Calculated properties

SevenNet-l3i5+D3(BJ) (machine-learned potential) gives a neutral Ti-on-Hf antisite in Hf2TiS6 (P-3m1) (36-atom cell, from the pure elements) a defect formation energy of 0.96 eV.
LDA gives Sn2S3Se (Cm) a hole mass (harmonic mean over directions) of 0.553 m_e.
PBE predicts that monoclinic ordered Si1.5Ge0.5C (C2, no. 5) has a calculated band gap of 0.42 eV.
PBEsol predicts that neutral Sb on the As site in trigonal AsIn3Sb2 (P3m1, no. 156) (calculated in a cell of 24 atoms) has a mean outward shift of the defect site's first shell of neighbours of 0.120 Å and a largest shift of a host atom of 0.166 Å.
HSE06@PBE predicts that a (100)-oriented surface of tetragonal AlAs3In2 (I-4m2, no. 119) (6.4 Å slab) has a calculated smallest direct gap of 1.417 eV.
r2SCAN predicts that cubic ordered Al0.125In0.125Ga0.75Sb (F-43m, no. 216) has an energy of formation of -0.22 eV per atom.
PBEsol gives a (11-20)-oriented surface of trigonal Al3AsP2 (P3m1, no. 156) (5.9 Å slab) an ionization potential of 5.50 eV.
PBE predicts that Zn5S3Se2 (R3m) (remark: doubtful: it includes the strain energy of another functional's geometry) has an energy of formation of -0.79 eV per atom.